Simulation summary

HSE06 gives LaSm3N4 (Pm-3m) (remark: doubtful: the cell and its end members may not have kept one structure) an enthalpy of mixing ΔH_mix from the Fm-3m end members SmN and LaN of -434.2 meV/atom.
r2SCAN+SOC gives LaSmN2 (P4/mmm) (remark: doubtful: it includes the strain energy of another functional's geometry) an enthalpy of mixing ΔH_mix from the Fm-3m end members SmN and LaN of -27.86 meV/atom.
HSE06 gives La3SmN4 (Pm-3m) (remark: doubtful: the cell and its end members may not have kept one structure) an enthalpy of mixing ΔH_mix from the Fm-3m end members SmN and LaN of 104.5 meV/atom.